First-principles data

Calculations on the second intermediate in the aqueous oxidation of the In-Sb bond of InCl2(H2O)-SbH2 (a cluster model of InSb) by H2O2 (3 further explicit waters, etchant at 1 mol/L, multistep oxidation; at this point: with the bond whole and no new group other than water on the metal after the oxidant has split) with B3LYP-D4/C-PCM yield a length of the In–Sb bond to the leaving group of 3.122 Å.
With B3LYP-D4/C-PCM, we obtain for the intermediate in the aqueous cleavage of the In-Sb bond of In(OH)2(H2O)-SbH2 (a cluster model of InSb) by water (3 further explicit waters, in pure water, hydrolysis; at this point: with the bond whole and no new group other than water on the metal) a length of the In–Sb bond to the leaving group of 3.115 Å.
With B3LYP-D4/C-PCM, we obtain for the intermediate in the aqueous oxidation of the In-Sb bond of In(OH)2(H2O)-SbH2 (a cluster model of InSb) by H2O2 (3 further explicit waters, etchant at 1 mol/L, multistep oxidation; at this point: with the bond whole and a new group other than water on the metal) a length of the In–Sb bond to the leaving group of 2.778 Å.
Calculations on the intermediate in the aqueous cleavage of the In-Sb bond of In(OH)2(H2O)-SbH2 (a cluster model of InSb) by acid hydrolysis with H3O⁺ (3 further explicit waters, etchant at 1 mol/L, hydrolysis; at this point: with the bond whole and no new group other than water on the metal) with B3LYP-D4/C-PCM yield a length of the In–Sb bond to the leaving group of 2.822 Å.